First-principles data

YW4O12 (space group I4/mmm), neutral W_i, 34-atom cell by PBEsol → density of states within about 0.4 eV of the Fermi level 0.366 states/eV per atom
W4AlSe8 (space group F-43m), Cl substituting for Se (4-fold site), 1 in 16 by mBEEF (remark: doubtful: it includes the strain energy of another functional's geometry) → substitution energy -0.1 eV
Ga3Al2As5 (space group C2/m) by HSE06 → density of states within about 0.4 eV of the Fermi level 0.381 states/eV per atom
(1 1 0) CaLaPdAu surface (space group F-43m), 7.6 Å film by HSE06 (remark: doubtful: it includes the strain energy of another functional's geometry) → surface energy 0.8 J/m2
Ga2AlNAs2 (space group Cm), (010) surface, 7.5 Å film by HSE06 (remark: doubtful: it includes the strain energy of another functional's geometry) → surface energy 0.6 J/m2
SrMoNiP2 (space group I-4m2), (100) surface, 7.8 Å film by HSE06 → work function 3.9 eV
Co4Al3Ge (space group Pmmm) by HSEsol → density of states within about 0.4 eV of the Fermi level 0.276 states/eV per atom, spin polarisation near the Fermi level 9.97 %, largest spin moment on one atom 0.882 μB
UWN4 (space group P4/mmm) by HSE06 → density of states within about 0.4 eV of the Fermi level 0.154 states/eV per atom
Ca3Zn2Cd2 (space group Immm) by PET-MAD-S 1.6 (machine-learned potential) → energy of formation -0.3 eV/atom
Bi2Se3 (space group P21/m), (100) surface, 14.4 Å film by optB86b-vdW → ionization energy 5.7 eV
V2Se3 (space group P21/m), Sb_Se (3-fold site), 1 in 18 by PBEsol → density of states within about 0.4 eV of the Fermi level 0.729 states/eV per atom
CdZn4SeTe4 (space group Imm2) by r2SCAN → theoretical smallest direct gap 1.525 eV